DFT-r2SCAN run on CoKRb2H6 [Fm-3m], H_i^0 center, 40-atom supercell finished: largest shift of a host atom = 0.463 Å
HSE06+D3(BJ) run on Cu2As2ClF9 [P1], middle pair (remark: not the ground state) finished: calculated gap between filled and empty levels = 3.473 eV, net spin moment of the cell = 4 μB, largest spin moment on one atom = 0.840 μB
r2SCAN+SOC run on Ga11PdCa [P-1] finished: density of states within about 0.4 eV of the Fermi level = 0.334 states/eV per atom
r2SCAN+SOC run on Ru2PtAg [R3m], (11-20) surface, 8.1 Å film finished: density of states within about 0.2 eV of the Fermi level = 1.015 states/eV per atom
PBEsol+SOC run on CoNiCu2 [P3m1] finished: density of states within about 0.4 eV of the Fermi level = 0.787 states/eV per atom, largest spin moment on one atom = 1.645 μB, largest orbital moment on one atom, in size = 0.072 μB
DFT-HSE06 run on Au2Sn [I4/mmm], (101) surface, 10.2 Å film finished: density of states within about 0.2 eV of the Fermi level = 0.296 states/eV per atom
vdW-DF2 run on Sn3Y2La3 [P6_3/mcm], Bi_Sn center, on 1 of 12 sublattice sites finished: density of states within about 0.4 eV of the Fermi level = 1.010 states/eV per atom
EV93 run on UKF6 [R-3], (11-20) surface, 3.8 Å thick finished: net moment = 0.1 μB per atom
vdW-DF-C09 run on ordered LaAl0.25In0.75O [I4mm] finished: calculated band gap = 0.0 eV
DFT-HSE06 run on CsKIn2I4 [P2/m], neutral Cs vacancy, 32-atom cell, from the pure elements finished: defect formation energy = 3.2 eV
DFT-HSE06 run on ordered Sr1.5Ca0.5Zn [P4/mmm], (110) surface, 5.5 Å thick finished: calculated band gap = 0.0 eV
r2SCAN+D3(BJ)-ATM run on ordered WSe1.5Te0.5 [P2/m] finished: hole mass (harmonic mean over directions) = 0.984 m_e
DFT-r2SCAN run on Ruddlesden-Popper Al2Sm2SrO7, N_O center (site 3 of 3), 14.3% N-doped finished: net spin moment of the cell = 11 μB, largest spin moment on one atom = 4.931 μB
PET-OMat-S (machine-learned potential) run on ThCr2Si2-type Fe2TbGe2, (100) surface, 7.9 Å thick finished: surface energy = 1.5 J/m²
DFT-r2SCAN run on ordered Ba4AgAs0.5P0.5 [C2/m] finished: mean distance from P to its 6 nearest neighbours = 3.190 Å, mean distance from As to its 6 nearest neighbours = 3.246 Å
DFT-r2SCAN run on MgZrPdIn [F-43m] finished: volume = 19 Å³ per atom
DFT-r2SCAN run on Sn3PtRh2La3 [P31m], V_Sn^0 center, 27-atom supercell finished: density of states within about 0.4 eV of the Fermi level = 0.537 states/eV per atom
DFT-PBEsol run on BiAg2LiCl6 [R3], V_Cl^0 center (site 1 of 2), 30-atom supercell finished: mean outward shift of the defect site's first shell of neighbours = -0.070 Å, largest shift of a host atom = 0.457 Å
DFT-r2SCAN run on SrGeF [R-3m], (11-20) surface, 8.1 Å thick finished: electron affinity = 2.8 eV
DFT-HSE06 run on YScPd2 [P4/mmm], (110) surface, 9.5 Å film finished: calculated band gap = 0.0 eV
mBEEF run on ScAg3Al2 [P63/mmc], Ta substituting for Sc, 1 in 6 finished: density of states within about 0.4 eV of the Fermi level = 0.385 states/eV per atom
SOGGA run on CrNb3 [Fm-3m] finished: density of states within about 0.2 eV of the Fermi level = 1.220 states/eV per atom, mean Fermi velocity = 4.966 10⁵ m/s
DFT-r2SCAN run on ZnSr2NAs [P2_1/m], (010) surface, 4.0 Å thick finished: surface energy = 0.9 J/m²
GFN1-xTB (tight binding) run on corundum-type Ti2O3, Re_Ti center, on 1 of 16 sublattice sites finished: density of states within about 0.4 eV of the Fermi level = 1.462 states/eV per atom
MACE-MPA-0+D3(BJ) (machine-learned potential) run on Ga6P5As [P-4m2], S substituting for P (site 3 of 3), 1 in 20 finished: substitution energy = -0.4 eV
DFT-PBEsol run on CoTa4P [P4/mcc], (101) surface, 5.7 Å thick finished: density of states within about 0.2 eV of the Fermi level = 0.970 states/eV per atom
PET-OMat-S (machine-learned potential) run on MnVNbSe4 [P1], Cl_Se center (next to 1 Mn, 1 Nb and 2 V), on 1 of 16 sublattice sites finished: substitution energy = -0.2 eV
DFT-HSE06 run on clinoenstatite-type MgGeO3, Pb_Mg center (site 1 of 2), 25% Pb-doped finished: lattice constant a = 9.922 Å, lattice constant b = 9.648 Å, lattice constant c = 5.274 Å, mean distance from the doped site to its 6 nearest neighbours = 2.467 Å, change in volume per atom = 13.13 %
PET-OMat-S (machine-learned potential) run on ordered Cd0.2Hg0.8S0.4Se0.6 [I-4m2] finished: shear modulus (Hill average) = 15.20 GPa, Young's modulus (Hill average) = 40.91 GPa, elastic constant C11 = 70.65 GPa, elastic constant C12 = 23.56 GPa, elastic constant C13 = 38.95 GPa, elastic constant C33 = 54.70 GPa
MACE-MPA-0 (machine-learned potential) run on InNi8Ca3 [R3m], V_Ni^0 center (site 3 of 4), supercell size: 36 atoms, reference: pure elements finished: defect formation energy = 1.3 eV
DFT-PBEsol run on ordered InP0.8As0.2 [I-4] finished: volume = 26 Å³ per atom
r2SCAN+rVV10 run on CsCaCO3F [P-62m], Ge substituting for C (site 2 of 2), 1 in 6 (remark: doubtful: it includes the strain energy of another functional's geometry) finished: substitution energy = 1.9 eV